DFT results

Calculations on V_Ta^{0} in tetragonal TaRuPt2 (P4/mmm) (32-atom supercell) with DFT-PBEsol yield a density of states within about 0.4 eV of the Fermi level of 0.684 states/eV per atom.
Calculations on TaNbSn (I4mm) with DFT (LDA) (remark: doubtful: it includes the strain energy of another functional's geometry) yield an energy of formation of -0.12 eV per atom.
With BEEF-vdW, we obtain for tetragonal RhCo2Al3 (P4/mmm) a density of states within about 0.2 eV of the Fermi level of 0.392 states/eV per atom, a spin polarisation near the Fermi level of 27.48 % and a largest spin moment on one atom of 0.169 μB.
With DFT-PBEsol, we obtain for a (001)-oriented monoclinic FeSbTe surface (P21/c) (thickness t = 17.6 Å) a mean distance to the nearest neighbour of 2.472 Å, a distance between the film's outermost nuclei of 15.73 Å and a shortest distance between two atoms of 2.389 Å.
With DFT (r2SCAN), we obtain for In2BP2As (Cm) a volume of 21.0 Å³ per atom.
With r²SCAN+rVV10, we obtain for orthorhombic YFeAl4 (Pmma) a calculated band gap of 0.00 eV.
With DFT-PBEsol, we obtain for Sn_Ni (4-fold site) in cubic CuNi5Se8 (F-43m) (with 5% tin) a density of states within about 0.4 eV of the Fermi level of 0.639 states/eV per atom.
With DFT (r2SCAN), we obtain for FeRhCoGa (F-43m) an energy of formation of -0.41 eV per atom.
With DFT-PBEsol, we obtain for HfSc5Ru4Ni2 (I4/mmm) an energy of formation of -0.60 eV per atom.
Calculations on the (001) surface of SnSSe (F-43m) (10.6 Å film) with hybrid DFT (HSE06) yield an electron affinity of 4.98 eV.
With PET-OMAD-S (machine-learned potential), we obtain for Zn_Si in triclinic Cu5Si2S7 (P1) (1-in-4 replacement) a substitution energy of 0.89 eV.
With DFT-PBEsol, we obtain for the (001) surface of Ra2GeO4 (I4/mmm) (13.3 Å film) an electron affinity of 1.00 eV.
Calculations on O_Se in 1T-titanium(IV) selenide (P-3m1) (1-in-18 replacement) with r²SCAN+D3(BJ) yield a lattice constant a of 3.504 Å, a lattice constant c of 6.077 Å, a mean distance from the doped site to its 3 nearest neighbours of 1.974 Å and a change in volume per atom of -1.365 %.
With DFT (LDA), we obtain for V_Sr^{0} in trigonal SrAg2SeTe (P3m1) (30-atom supercell) (remark: doubtful) a net spin moment of the cell of 0.001 μB.
Calculations on Ga substituting for Zn in MgCdZnSe3 (Imm2) (1 in 5) with hybrid DFT (HSE06) yield a calculated widest gap near the Fermi level of 1.921 eV and a calculated gap between filled and empty levels of 0.000 eV.
Calculations on tetragonal V5CuSi2 (P-4m2) with DFT (r2SCAN) (remark: doubtful: the average over energy may be far from the value at the Fermi level itself, and can even change the other way) yield a density of states within about 0.4 eV of the Fermi level of 0.798 states/eV per atom.
Calculations on Be substituting for Sn in Cd2SnO4 (Pbam) (1 in 4) with DFT (r2SCAN) yield a net spin moment of the cell of 0.000 μB and a largest spin moment on one atom of 0.471 μB.
With r²SCAN-L, we obtain for N_i^{0} in rhombohedral TiNb3C3 (R3m) (28-atom supercell) a density of states within about 0.4 eV of the Fermi level of 0.351 states/eV per atom.
With DFT (LDA), we obtain for V_Ge^{0} in orthorhombic La5SnGe2 (Fmmm) (32-atom supercell) a density of states within about 0.4 eV of the Fermi level of 1.223 states/eV per atom.
Calculations on Cd_Ga (site 1 of 3) in rhombohedral ordered Ga0.75Al0.25P0.5Sb0.5 (R3m) (1-in-12 replacement) with hybrid DFT (HSE06) yield a substitution energy of 0.57 eV.
Calculations on monoclinic AuSn4Sb2 (C2/m) with DFT (r2SCAN) yield a lattice constant a of 12.89 Å, a lattice constant b of 4.260 Å, a lattice constant c of 7.932 Å, a density of 7.419 g/cm³, a mean distance to the nearest neighbour of 2.800 Å and a β of the conventional cell of 109.8 °.
Calculations on orthorhombic SrZnO2 (strontium zincate) (Cmcm) with rigid-ion Morse (force field) (remark: doubtful: the cell is unstable against strain in DFT) yield a shear modulus (Hill average) of 30.72 GPa, a Young's modulus (Hill average) of 83.39 GPa, a Poisson's ratio (Hill average) of 0.357, a longitudinal speed of sound in a polycrystal of 5.014 km/s, a transverse speed of sound in a polycrystal of 2.362 km/s and an elastic Debye temperature of 328.8 K.
Calculations on a (010) film of Co2Pt2NiAl (about 7 Å thick (on the ordered crystal's own axes), with Cu for the outermost Al) with DFT (LDA) yield a density of states within about 0.2 eV of the Fermi level of 1.272 states/eV per atom, a spin polarisation near the Fermi level of -65.29 % and a largest spin moment on one atom of 1.748 μB.
With DFT-PBEsol, we obtain for a (010)-oriented orthorhombic Ca2SnSe4 surface (Pbam) (thickness t = 11.7 Å) a calculated smallest direct gap of 0.743 eV.
Calculations on Ta_Sc in hexagonal ScAgGa (P63/mmc) (1-in-12 replacement) with hybrid DFT (HSE06) yield a substitution energy of 1.47 eV.
With hybrid DFT (HSE06), we obtain for rhombohedral Sc8CS4 (R-3m) an energy of formation of -1.43 eV per atom.
Calculations on Co5NiCu4 (P3m1) with DFT (r2SCAN) yield an energy of formation of 0.07 eV per atom.
With r²SCAN+SOC, we obtain for Ir_Cu^{0} in tetragonal Ir2CuZn5 (I4/mmm) (32-atom supercell) a density of states within about 0.4 eV of the Fermi level of 0.327 states/eV per atom.
With DFT-PBEsol, we obtain for Br substituting for Se (site 2 of 4) in Cd3Zn5Se4Te4 (R3m) (25% Br) a calculated gap between filled and empty levels of 0.000 eV.
Calculations on GdZn2Al2 (Fmmm) with hybrid DFT (HSE06) yield a density of states within about 0.4 eV of the Fermi level of 0.228 states/eV per atom, a spin polarisation near the Fermi level of -10.59 % and a largest spin moment on one atom of 7.158 μB.
Calculations on In_Ga (site 2 of 2) in orthorhombic Ga4Al3P7 (Imm2) (1-in-8 replacement) with DFT (r2SCAN) yield a lattice constant a of 3.888 Å, a lattice constant b of 27.21 Å, a lattice constant c of 5.490 Å, a mean distance from the doped site to its 4 nearest neighbours of 2.516 Å and a change in volume per atom of 1.715 %.
With DFT-PBEsol, we obtain for a (001)-oriented monoclinic LiCrGe2O6 surface (C2/c) (thickness t = 5.1 Å) a net moment of 0.30 μB per atom.